MoGa<sub>6</sub>Al<sub>7</sub>Sb<sub>7</sub>As<sub>7</sub> (space group R3, #146); r2SCAN+rVV10; V/N 25.9 Å3/atom
LaLu(BO<sub>3</sub>)<sub>2</sub> (space group R-3, #148); DFT (r2SCAN); shear modulus 48 GPa; Young modulus 129 GPa
Cs2PdAuI5 (space group P4/mmm); DFT (r2SCAN); ρ 5.33 g cm⁻³; signed distance to the hull of all other phases (positive above) 62 meV/atom; cohesive energy of the solid 2.55 eV atom⁻¹; density of states at the Fermi level 0.10 per eV per atom
Zn<sub>4</sub>Be<sub>12</sub>PoSe<sub>15</sub> (space group R3m, #160), spin-restricted; r2SCANh; V/N 18.9 Å3/atom
K<sub>2</sub>BeTiO<sub>4</sub> (space group Pca2<sub>1</sub>, #29); hybrid DFT (HSE06); calculated bandgap 6.30 eV
ordered TlMg<sub>6</sub>Cd<sub>2</sub>In<sub>0.5</sub>Al<sub>0.5</sub>Se<sub>9</sub>(001) (space group Pm, #6); DFT (r2SCAN); γ<sub>surf</sub> 0.23 J m⁻²
ordered Rb<sub>0.5</sub>K<sub>0.5</sub>NbO<sub>3</sub>(001) (space group P4mm, #99); DFT (r2SCAN) (remark: may be polar); γ<sub>surf</sub> 0.74 J m⁻²
Ni<sub>5</sub>Ta<sub>4</sub>O<sub>15</sub> (space group P-3, #147); hybrid DFT (HSE06); formation enthalpy -2.33 eV atom⁻¹
LaY<sub>2</sub>O<sub>4</sub>(001) (space group Cmcm, #63); DFT (r2SCAN); workfunction 3.04 eV
Na2MgSnSi4O12 (space group P2/c); hybrid DFT (HSE06); calculated bandgap 5.63 eV
NbV<sub>3</sub>O<sub>10</sub> (space group P-4m2, #115); r2SCAN+rVV10; ρ 3.75 g cm⁻³; signed distance to the hull of all other phases (positive above) 98 meV/atom; cohesive energy of the solid 6.10 eV atom⁻¹
ThNiRhGa2 (space group P4/nmm); DFT (r2SCAN); ρ 10.15 g cm⁻³; signed distance to the hull of all other phases (positive above) -7 meV/atom; cohesive energy of the solid 5.11 eV atom⁻¹; density of states at the Fermi level 0.64 per eV per atom
Ca<sub>2</sub>ThMoO<sub>4</sub>(AsO<sub>4</sub>)(PO<sub>4</sub>) (space group I4<sub>1</sub>md, #109), (100) slab; DFT (r2SCAN); ionisation energy 7.34 eV
CrOs<sub>2</sub>Ir<sub>4</sub> (space group P6<sub>3</sub>/mmc, #194); DFT (r2SCAN); maximum on-site magnetic moment 2.43 Bohr magnetons; saturation magnetic polarisation J<sub>s</sub> 0.00 T; spin polarization ratio at the Fermi energy (absolute value) 0.00 %; magnetic energy difference ΔE = E<sub>other</sub> − E<sub>FM</sub> (lowest-energy other order) -203 meV per magnetic atom
YBi2ScO8 (space group P2/c); r2SCAN+rVV10; calculated bandgap 1.35 eV
BaSi<sub>4</sub>O<sub>9</sub> (space group C2/m, #12); DFT (r2SCAN); V/N 14.6 Å3/atom
Hg2OCl (space group P2/c); r2SCAN+rVV10; calculated direct band gap 1.65 eV; calculated band gap in the presence of spin-orbit coupling 1.40 eV
RbSnSb (space group P6<sub>3</sub>mc, #186); r2SCAN+rVV10; B<sub>0</sub> 25 GPa
KLi<sub>2</sub>AgP<sub>2</sub>O<sub>7</sub> (space group P2<sub>1</sub>, #4); r2SCAN+rVV10; net magnetic moment μ 0.00 μB/atom
BaCuSeF (space group P4/nmm); DFT (r2SCAN); formation enthalpy -2.25 eV atom⁻¹
Ta<sub>3</sub>B<sub>2</sub>C<sub>2</sub> (space group P6<sub>3</sub>/mmc, #194); DFT (r2SCAN); ρ 13.63 g cm⁻³; signed distance to the hull of all other phases (positive above) 34 meV/atom; cohesive energy of the solid 8.04 eV atom⁻¹; density of states at the Fermi level 0.42 per eV per atom
CuHg2Cd8MoTe8Se4 (space group Cm), (010) surface; r2SCAN+rVV10; ionisation energy 5.13 eV
MnBe2As2 (space group P-3m1); hybrid DFT (HSE06); calculated direct band gap 1.90 eV
Cu<sub>3</sub>Ga<sub>4</sub>Al<sub>7</sub>O<sub>18</sub> (space group C2/m, #12); DFT (r2SCAN); net magnetic moment μ 0.00 μB/atom
Ba<sub>2</sub>AgP (space group Fm-3m, #225); r2SCAN+rVV10; B<sub>0</sub> 39 GPa
LaMgCu(21-30) (space group P-62m, #189); DFT (r2SCAN); γ<sub>surf</sub> 0.98 J m⁻²
MgSb2 (space group Immm), interstitial H; r2SCAN+rVV10; binding energy of a single interstitial H atom -0.67 eV; excess volume of the cell with one added H atom over the pristine cell 4.9 Å^3; change in total magnetic moment of the cell on adding one H atom 0.00 Bohr magnetons
Mg<sub>3</sub>BeTe<sub>4</sub> (space group I-42m, #121); DFT (r2SCAN); net magnetic moment μ 0.00 μB/atom
Sc<sub>6</sub>GeS<sub>3</sub> (space group P2<sub>1</sub>/m, #11); r2SCAN+rVV10; V/N 19.6 Å3/atom
Cu2HgSnTe3S (space group Cm), neutral Cu vacancy, Cu-rich; r2SCAN+rVV10; formation enthalpy 0.37 eV
Gd<sub>2</sub>Lu<sub>2</sub>ScH<sub>5</sub>O<sub>5</sub> (space group I-4m2, #119); hybrid DFT (HSE06); maximum on-site magnetic moment 6.84 Bohr magnetons; saturation magnetic polarisation J<sub>s</sub> 0.00 T; magnetic energy difference ΔE = E<sub>other</sub> − E<sub>FM</sub> (lowest-energy other order) -1 meV per magnetic atom
PtTlPb(201) (space group P4/nmm, #129); r2SCAN+rVV10; γ<sub>surf</sub> 0.74 J m⁻²